Simulation summary

At the DFT (PBEsol) level, a neutral Ti vacancy in Ti3Co3Ge2Si [P3] (27-atom cell) shows a mean density of states in a window of roughly ±0.4 eV centred on E_F of 0.734 states/eV per atom.
At the DFT (PBE) level, the (11-20) surface of TaNbC2 [P-6m2] (7.6 Å film) shows a mean density of states in a window of roughly ±0.2 eV centred on E_F of 0.381 states/eV per atom.
At the hybrid DFT (HSE06) level, CrHf3N4 [P4/mmm] shows a maximum local spin moment of 3.203 μB.
At the DFT (PBE) level, the (111) facet of CaF2-type platinum dialuminide (3.4 Å thin film) shows a work function of 4.32 eV.
According to rSCAN, TiNbMn4 [P63mc] has a mean density of states in a window of roughly ±0.4 eV centred on E_F of 1.266 states/eV per atom.
According to WC, hR6-calcium disilicide has a mean density of states in a window of roughly ±0.4 eV centred on E_F of 0.185 states/eV per atom.
At the DFT (PBEsol) level, the (11-20) facet of ordered AlAs0.5Sb0.5 [R3m] (10.5 Å thin film) shows an electron affinity (EA) of 4.58 eV.
At the DFT (PBE) level, the (010) facet of ordered HgS0.5Se0.5 [Cm] (4.3 Å thin film) shows an electron affinity (EA) of 3.97 eV.
According to PBE+D3(BJ), a nanosheet of OSb2Te2 [C2/m] (layer number N = 1) has a cleaving energy of 0.56 J m⁻².
According to DFT (PBEsol), a neutral Hf vacancy in ZrHfN2 [P4/mmm] (32-atom cell) has a mean density of states in a window of roughly ±0.4 eV centred on E_F of 0.295 states/eV per atom.
According to DFT (PBEsol), Sc substituting for Hf in a sheet of HfTaTe4 (Sc doping level: 25%) has a work function of 4.67 eV.
According to DFT (PBE), the (010) facet of FeB-type lanthanum monosilicide (8.0 Å thin film) has a mean density of states in a window of roughly ±0.2 eV centred on E_F of 0.763 states/eV per atom.
At the DFT (r2SCAN) level, a neutral vacant Ti site in HfSi4TiZr2 [Pm] (pure-element reservoirs, 32-atom supercell) shows a formation energy of 3.42 eV.
At the DFT (PBE) level, the (100) facet of CoNiSi4 [Pmmn] (5.7 Å thin film) shows a surface energy γ of 1.57 J m⁻².
According to DFT (PBEsol), a neutral vacant Te site (next to 3 Sb and 3 Te) in GeSb2Te4 (GST124) [R-3m] (pure-element reservoirs, 28-atom supercell) has a formation energy of 0.69 eV.
According to DFT (PBE), InN4ScY2 [Cm] has an E_form of -1.23 eV atom⁻¹.